Calculated properties

When cobalt pyrovanadate (Co$_{2}$V$_{2}$O$_{7}$) (P2$_{1}$/c) is calculated with r2SCAN+U, the maximum spin moment within an atomic sphere is 2.59 μB and the altermagnetic stabilisation energy, min E$_{other}$ − min E$_{AM}$ is -2.0 meV per magnetic atom.